Computed values

We ran DFT (PBEsol) on LuScTaNbO8 in P2, #3 and found that its volume per atom is 11.9 A^3/atom.
When RuPb2 in P42/mnm, #136 is calculated with SOGGA, the volume per atom is 25.2 A^3/atom.
We ran DFT-LDA on Cu2RuBr6 in R-3, #148 (remark: doubtful) and found that its volume per atom is 21.6 A^3/atom.
When Cd3HgSe4 in Pmc21 is calculated with DFT (r2SCAN), the volume per atom is 29.0 A^3/atom.